Computed values

[LAK on r²SCAN geometries] non-crystalline InGaZnO4, Zn atom (bonded to 4 O; 3.39 Å from the defect) at interstitial H (charge +1; as a hydroxyl; nearest metals Ga at 2.4 Å, Zn at 2.6 Å, Ga at 2.6 Å, Ga at 3.1 Å and Zn at 3.1 Å) (remark: such values missed their lab check; a learned potential made the glass; the sign means little, as η is near 1): quadrupole coupling C_Q of ⁶⁷Zn = 35.5 MHz
[RPBE//rev-vdW-DF2] reaction Mo(N(CH3)2)4* + H* → Mo(N(CH3)2)3* + HN(CH3)2* on Mo(110) precovered with 4.6 H per nm², 1.75 nm² cell (remark: the clean surface's cell may differ in width): energy of the transition state less that on the clean surface, both relative to the gas = 0.06 eV
[r²SCAN+rVV10//rev-vdW-DF2] the reaction cyclo[CH2CH2CH2CHCH2CH2CHCH]* → cod* + H* on Si-terminated IrSi(011) (axes b < a < c), cod: 1,5-cyclooctadiene (remark: the same calculation in rev-vdW-DF2 missed its lab check): activation barrier from the adsorbed reactant = 1.00 eV
[ωB97M-V//ωB97X-D3(BJ)] dissociative electron capture by gaseous CS2 to give CS⁻ and atomic sulfur (remark: not checked against measurements): thermochemical threshold energy at 0 K = 4.52 eV
[rev-vdW-DF2//r²SCAN+rVV10] silicon (110) surface, fully hydrogen-terminated with one H per top Si atom, after adsorbing 4.8 HF per nm², removal of one surface atom as SiF2(g), 1.25 nm² cell (remark: not checked against measurements; a rebuilt layer, which a real surface needn't reach; an upper bound): removal energy (at the easiest site found, with any ligands taken from the surface) = 1.81 eV
[DFT (PBEsol)] AlN (space group P63mc), ordered alloy formed by replacing 1 out of every 8 Al atoms with Ca, wurtzite structure, neutral Al7CaN8 cell of symmetry Cm, in shear on (10-10) along [-12-10], other stresses relaxed (remark: the structure may change to another form before the highest stress; the cell distorts with no load, and only one orientation of that was followed): true shear stress (at 14.4% shear strain) = 8.78 GPa, true shear stress (at 14.9% shear strain) = 8.93 GPa, true shear stress (at 15.8% shear strain) = 9.23 GPa, true shear stress (at 17.5% shear strain) = 9.69 GPa, true shear stress (at 20.2% shear strain) = 10.1 GPa, true shear stress (at 21% shear strain) = 10.1 GPa
[HSE06 hybrid DFT] rutile GeO2 (space group P42/mnm), interstitial As (remark: a lower state may be missing; the guest may have taken a host atom's site; this method missed its lab check): highest stable charge = 5 e
[r²SCAN+rVV10] Ti(OMe)4 adsorbed on bare NiAl(110), coverage 1.08 per nm², intact: net Bader charge on the adsorbate = -0.98 e, work function change on adsorption = -1.45 eV